DFT results

## monoclinic Sc5HfN4 (space group C2/m, #12)
DFT (r2SCAN) results
resistivity at 300 K of a square wire 8 nm wide in r2SCAN: 47.9 μΩ cm

## cubic Zr2TcRu (space group Fm-3m, #225)
DFT (r2SCAN) results
resistivity at 300 K of a square wire 8 nm wide in r2SCAN: 17.3 μΩ cm

## NbGeSb (space group P4/nmm)
DFT (r2SCAN) results
resistivity at 300 K of a square wire 8 nm wide in r2SCAN: 86.5 μΩ cm

## Sn2Se3 (space group P-3m1)
DFT (r2SCAN) results
resistivity at 300 K of a square wire 8 nm wide in r2SCAN: 137.7 μΩ cm

## rhombohedral In3Se4 (space group R-3m, #166)
DFT (r2SCAN) results
resistivity at 300 K of a square wire 8 nm wide in r2SCAN: 93.3 μΩ cm

## tetragonal HfMoN (space group P4/nmm, #129)
DFT (r2SCAN) results
resistivity at 300 K of a square wire 8 nm wide in r2SCAN: 33.0 μΩ cm

## orthorhombic YRuB2 (space group Pnma, #62)
DFT (r2SCAN) results
resistivity at 300 K of a square wire 8 nm wide in r2SCAN: 218.2 μΩ cm

## hexagonal Nb2RuAl3 (space group P6_3/mmc, #194)
DFT (r2SCAN) results
resistivity at 300 K of a square wire 8 nm wide in r2SCAN: 49.0 μΩ cm